Crystal	Symmetry	System	Method	Remark	Result
isolated neutral C–Mg diatomic system	-	lowest-energy electronic solution found, vs. two non-interacting atoms	scalar-relativistic CCSD(T)	not checked against measurements	two-body interaction energy at 0.3 Å separation 808.7 eV; two-body interaction energy at 0.35 Å separation 571.1 eV; two-body interaction energy at 0.4 Å separation 409.2 eV; two-body interaction energy at 0.45 Å separation 297.8 eV; two-body interaction energy at 0.5 Å separation 219.9 eV; two-body interaction energy at 0.6 Å separation 125.9 eV
CH2NH on Mo/N-terminated β-Mo2N(001)	-	-	detailed balance with unit sticking on RPBE//rev-vdW-DF2	the same calculation in rev-vdW-DF2 missed its lab check on binding energies	log₁₀ of the desorption rate coefficient in s⁻¹ at 200 °C 2.2; log₁₀ of the desorption rate coefficient in s⁻¹ at 300 °C 4.9; log₁₀ of the desorption rate coefficient in s⁻¹ at 400 °C 6.8
dissociation of gaseous Mn(OH)(CO)3 into Mn(OH)(CO)2 and CO	-	-	ωB97M-V//ωB97X-D3(BJ)	not checked against measurements; a ground state's spin is unsure	dissociation energy at 0 K 0.93 eV
splitting of chemisorbed or physisorbed CH2CCH into CH2C* + CH* on aluminum-terminated θ-CuAl2(001)	-	-	harmonic transition-state theory on RPBE//rev-vdW-DF2	-	log10 k_fwd (s⁻¹) at 200 °C -4.0; log10 k_fwd (s⁻¹) at 300 °C -0.8; log10 k_fwd (s⁻¹) at 400 °C 1.4; base-10 logarithm of the per-site reverse rate constant in s⁻¹ at 300 °C and unit coverages -1.1
gas-phase dissociative electron attachment e⁻ + W(tBu)Cl5 → W(tBu)Cl4 + Cl⁻	-	-	B2GP-PLYP-D3(BJ)//ωB97X-D3(BJ)	not checked against measurements	thermochemical threshold E_th(0 K) -1.42 eV
clean GaSb (110)	-	reaction Sn (adatom) + Ga (top layer) → Sn (top layer) + Ga (adatom) (an adatom's exchange into the top layer), periodic surface cell, 1.58 nm²	r2SCAN+rVV10	-	lower bound on ν_imag at the transition state 64 cm-1
quartz (SiO2)	P3221	Al_Si-F_i complex, charge +1, spin 1/2, about C1 symmetry, nucleus: O with 1 Si at 1.62 Å and 1 Al at 1.69 Å, 2.63 Å from the atom with the most spin	HSE06	a lower, rearranged state exists; HSE06, which gave the structure, may spread the hole too far	¹⁷O isotropic hyperfine coupling constant -17.7 MHz; electron–nuclear dipolar coupling constant T for ¹⁷O (A∥ = A_iso + 2T) -46.8 MHz; ¹⁷O C_Q 5.61 MHz; electric field gradient asymmetry parameter 0.38; spin-up minus spin-down electron count in the atom's Voronoi cell 0.286 electrons; site-projected net spin of s character (PAW sphere) 0.004 electrons
H2 adsorbed on Ru(10-11)	-	-	r2SCAN+rVV10//rev-vdW-DF2	the same calculation in rev-vdW-DF2 missed its lab check; some starts fell apart, so it may be short-lived	E_ads (negative if bound) -0.68 eV
benzotriazole adsorbed on Ir(111), with a quarter layer of O in fcc hollows (2×2)	-	not dissociated, surface concentration 0.98E14 cm-2	vdW-DF2	not checked against measurements	adsorption energy E_ads (negative = exothermic) -1.23 eV
amorphous-phase In2O3	-	O atom (neighbours In at 2.12 Å (which has 5 O), In at 2.15 Å (6 O), In at 2.19 Å (5 O), In at 2.20 Å (5 O)), pristine, quenched model 4	LAK ΔSCF on r2SCAN geometries	not checked against measurements; a learned potential made the glass	oxygen 1s core-level binding energy minus its mean value in the film without defects 0.51 eV
bare amorphous InGaZnO4 substrate	-	surface Ga atom (bonded to 3 O, and to C of the adsorbate; 1.8 Å below the adsorbate-free surface's top heavy atom) beside intact adsorbed CO, 0.86 nm⁻² coverage	r2SCAN on r2SCAN+rVV10 geometries	one small patch, and a learned potential made the glass; a bond of the surface opens	Bader atomic charge q(Ga) in the electronic ground state 1.59 e; net Bader charge of the core-ionized gallium atom, core-hole charge included 1.88 e
zinc-blende AlP	F-43m	interstitial F	r2SCAN with HSE06 band edges	a lower state may be missing	maximum stable charge state, q_max 1 e; lowest charge state that is stable -1 e